With r²SCAN, we obtain for AlBiO<sub>3</sub> (Pmc2<sub>1</sub>, #26) an average Bader charge of Bi of 1.94 e, an average Bader charge of Al of 2.59 e and an average Bader charge of O of -1.51 e.